With DFT-LDA, we obtain for trigonal As1 Cl1 Ta1 (space group P3̄m1) a theoretical band gap of 0.00 eV.
Calculations on CuPt-ordered InAlP2 (space group R3m) (-3.6% biaxial strain in the (0001) plane) with PET-MAD-S 1.6 (machine-learned potential) yield a V/N of 21.8 Å³ per atom.
Calculations on KLiH2S2 (space group P-4m2) (at 16 GPa) with PBE0 yield a theoretical band gap of 3.22 eV.
Calculations on HfZr2TiSi4 (space group Pm) with PET-OMAD-S (machine-learned potential) yield a V/N of 16.5 Å³ per atom.
Calculations on delta-gallium(III) oxide (at 10 GPa) with PBE0@PBE yield a theoretical lowest direct band-gap energy E_dir of 5.110 eV. As measured, Ga2O3 (β, monoclinic, C2/m) at ambient pressure has a smallest direct gap of 4.76 eV.
With r²SCAN, we obtain for trigonal Pt1 Se6 Sn1 V1 (space group P3m1) a net magnetic moment μ of 0.14 μ_B/atom.
Calculations on zinc-blende AlP (space group F-43m) (+1.12% shear strain between [110] and [001]) with PET-OMAD-S (machine-learned potential) (remark: without LO-TO splitting) yield a highest-frequency Γ mode without LO–TO splitting of 433 1/cm. Measurements on unstrained AlP (F-43m) find a zone-centre TO phonon of 54.6 meV (300 K).
With GGA-PBE, we obtain for tetragonal Br6 Cs2 Pb1 Sn1 (space group P4/mmm) (+1.2% biaxial strain in the (110) plane) an out-of-plane strain normal to (110) of -1.098 %.